Computed values

At the r2SCAN+rVV10 level, K3BaSbTe [Pmmn] shows an E_form of -1.10 eV per atom.
According to r²SCAN, Li5Pt3Sb3 [R3m] has an E_form of -0.61 eV per atom.
According to GGA-PBEsol, BaSr [P-6m2] has an E_form of 0.01 eV per atom.
According to r²SCAN, monoclinic Zn₂SeS₃ [#4] has an E_form of -0.48 eV per atom.
At the r²SCAN level, ZrGe2O6 [R3] shows an E_form of -2.35 eV per atom.
At the r2SCAN+rVV10 level, tetragonal NbO₂I [#99] shows an E_form of -2.01 eV per atom.
At the r²SCAN level, Hf2Zr2CN3 [R-3m] shows an E_form of -1.71 eV per atom.
According to r²SCAN, cubic Li-Pt-Bi compound LiPtBi [#216] has an E_form of -0.47 eV per atom.
At the r2SCAN+rVV10 level, Pb3Te2I2 [R-3m] shows an E_form of -0.59 eV per atom.
According to GGA-PBEsol, trigonal Zr₃KC₂O₂ [#156] has an E_form of -1.79 eV per atom.
At the r2SCAN+rVV10 level, orthorhombic gallium sesquisulfide (Ga₂S₃) [#36] shows an E_form of -0.81 eV per atom. Measurements on Ga2S3 (Cc) find a formation enthalpy of -122.8 kcal/mol (298 K).
According to r²SCAN, cubic Laves phase Ir₂Np has an E_form of -0.72 eV per atom.
At the r2SCAN+rVV10 level, tetragonal lutetium ruthenium carbide LuRuC [#131] shows an E_form of -0.33 eV per atom.
According to r²SCAN, orthorhombic chromium antimony trisulfide (CrSbS₃) [#62] has an E_form of -0.70 eV per atom.
At the r²SCAN level, tetragonal K₂ZnN₁₂ [#121] shows an E_form of 0.09 eV per atom.
At the r²SCAN level, LaThC2 [R-3m] shows an E_form of -0.12 eV per atom.
At the r2SCAN+rVV10 level, tetragonal Na-Ca-Hg compound Na₂CaHg [#99] shows an E_form of -0.25 eV per atom.
At the r2SCAN+rVV10 level, hexagonal strontium zinc bromide Sr₂Zn₂Br [#194] shows an E_form of -0.90 eV per atom.
At the r²SCAN level, LiNbB4 [Pmmm] shows an E_form of -0.48 eV per atom.
At the r2SCAN+rVV10 level, orthorhombic lithium copper sulfide Li₃CuS₂ [#72] shows an E_form of -1.17 eV per atom.
According to GGA-PBEsol, cubic Pd-Cu-Be compound Pd₂CuBe [#225] has an E_form of -0.36 eV per atom.
According to r²SCAN, orthorhombic cesium copper zirconium sulfide CsCuZrS₃ [#63] has an E_form of -1.50 eV per atom.
According to r2SCAN+rVV10, hexagonal Ni₃GeTe₂ [#194] has an E_form of -0.26 eV per atom.
According to vdW-DF3-opt2, InSnSeCl [P4/nmm] has an E_form of -0.69 eV per atom.